Computed values

Compound  Symmetry  Functional  Result
La8As3TeSe4  R-3m, #166  r²SCAN+rVV10  mean net atomic charge of La from Bader analysis 1.59 e; mean net atomic charge of As from Bader analysis -1.81 e; mean net atomic charge of Te from Bader analysis -1.39 e; mean net atomic charge of Se from Bader analysis -1.47 e
Ta5As4 (tantalum arsenide)  I4/m, #87  r2SCAN meta-GGA  mean net atomic charge of Ta from Bader analysis 0.89 e; mean net atomic charge of As from Bader analysis -1.11 e
SrLaNiTaO6  Cm, #8  r²SCAN+U  mean net atomic charge of Sr from Bader analysis 1.63 e; mean net atomic charge of La from Bader analysis 2.16 e; mean net atomic charge of Ni from Bader analysis 1.34 e; mean net atomic charge of Ta from Bader analysis 2.95 e; mean net atomic charge of O from Bader analysis -1.35 e
Y4Se3S  Cmmm, #65  r2SCAN meta-GGA  mean net atomic charge of Y from Bader analysis 1.69 e; mean net atomic charge of Se from Bader analysis -1.61 e; mean net atomic charge of S from Bader analysis -1.91 e
Y3RuIr2In2Sn  Amm2  r2SCAN meta-GGA  mean net atomic charge of Y from Bader analysis 1.70 e; mean net atomic charge of Ru from Bader analysis -1.26 e; mean net atomic charge of Ir from Bader analysis -1.91 e; mean net atomic charge of In from Bader analysis 0.01 e; mean net atomic charge of Sn from Bader analysis -0.03 e
K2Pd3NpS6 (potassium palladium neptunium sulfide)  Fmmm, #69  r2SCAN meta-GGA  mean net atomic charge of K from Bader analysis 0.86 e; mean net atomic charge of Pd from Bader analysis 0.28 e; mean net atomic charge of Np from Bader analysis 1.98 e; mean net atomic charge of S from Bader analysis -0.76 e
YbNb(BO3)2  R-3, #148  r2SCAN meta-GGA  mean net atomic charge of Yb from Bader analysis 1.94 e; mean net atomic charge of Nb from Bader analysis 2.40 e; mean net atomic charge of B from Bader analysis 2.41 e; mean net atomic charge of O from Bader analysis -1.53 e
Pa2OBr8  Immm, #71  r²SCAN+rVV10  mean net atomic charge of Pa from Bader analysis 2.56 e; mean net atomic charge of O from Bader analysis -1.13 e; mean net atomic charge of Br from Bader analysis -0.50 e
intermetallic U2Ga3Al  P6_3/mmc, #194  r2SCAN meta-GGA  mean net atomic charge of U from Bader analysis 0.89 e; mean net atomic charge of Ga from Bader analysis -0.91 e; mean net atomic charge of Al from Bader analysis 0.94 e
UBr2F  R3m  r²SCAN+rVV10  mean net atomic charge of U from Bader analysis 2.16 e; mean net atomic charge of Br from Bader analysis -0.67 e; mean net atomic charge of F from Bader analysis -0.82 e
Sc3Ir7P4 (scandium iridium phosphide)  C2/m, #12  r2SCAN meta-GGA  mean net atomic charge of Sc from Bader analysis 1.67 e; mean net atomic charge of Ir from Bader analysis -0.61 e; mean net atomic charge of P from Bader analysis -0.19 e
Ba8IrPt2Ag  P2/m  r2SCAN meta-GGA  mean net atomic charge of Ba from Bader analysis 0.92 e; mean net atomic charge of Ir from Bader analysis -2.15 e; mean net atomic charge of Pt from Bader analysis -1.87 e; mean net atomic charge of Ag from Bader analysis -1.48 e
Ba2SrLaS4  P2/m  r²SCAN+rVV10  mean net atomic charge of Ba from Bader analysis 1.35 e; mean net atomic charge of Sr from Bader analysis 1.49 e; mean net atomic charge of La from Bader analysis 1.79 e; mean net atomic charge of S from Bader analysis -1.50 e
Ca2(O2)Br3  C2/m, #12  r²SCAN+rVV10  mean net atomic charge of Ca from Bader analysis 1.59 e; mean net atomic charge of O from Bader analysis -0.41 e; mean net atomic charge of Br from Bader analysis -0.78 e
X1-La2SiO5  -  r2SCAN meta-GGA  mean net atomic charge of La from Bader analysis 2.20 e; mean net atomic charge of Si from Bader analysis 3.30 e; mean net atomic charge of O from Bader analysis -1.54 e
Ba2Pd6InSi (barium palladium indium silicide)  R-3m, #166  r2SCAN meta-GGA  mean net atomic charge of Ba from Bader analysis 1.34 e; mean net atomic charge of Pd from Bader analysis -0.64 e; mean net atomic charge of In from Bader analysis 0.33 e; mean net atomic charge of Si from Bader analysis 0.83 e